Calculated properties

When W3MoO12 (P4) ((001) in-plane biaxial strain of -3%, no out-of-plane cell relaxation) is calculated with r2SCAN+rVV10 (remark: doubtful), the mean electron mass is 0.30 m_e.

We ran r²SCAN on Mg4GeSiO8 (P3m1) and found that its mean electron mass is 0.44 m_e.

When Pb3Zr2SnO9 (P4/mmm) (4 GPa) is calculated with GGA-PBE, the mean electron mass is 0.29 m_e.

When SnSi11 (R3) is calculated with GGA-PBEsol (remark: doubtful: the gap is so narrow that the bands may be inverted), the mean electron mass is 0.27 m_e.